DFT results

compound; space group; system; method; density of electronic states g(E) within roughly 0.4 eV on either side of the Fermi level [states/eV per atom]
monoclinic Mg11YCu; C2/m; point defect Li_Mg (next to 1 Cu, 9 Mg and 2 Y), 4.55% Li; MS-B86bl; 0.446
Ba2SrAu; P4/mmm; -; r2SCAN+D4; 0.984